Computed values

Compound, Symmetry, System, Method, Result
Sr3Sn2O7, Cmcm, "Ag substituting for Sr (8-fold site), 1 in 6", r2SCAN+rVV10, net spin moment of the cell 1 μB; largest spin moment on one atom 0.319 μB
InAg2BaSe4, I-42m, "(100) surface, 10.8 Å film", r2SCAN meta-GGA, density of states within about 0.2 eV of the Fermi level 0.487 states/eV per atom